DFT results

DFT-r2SCAN gives RbLiZnSe2 (I-4m2) an effective mass of electrons in the (001) plane of 0.22 m_e and an effective electron mass in the c direction of 0.26 m_e.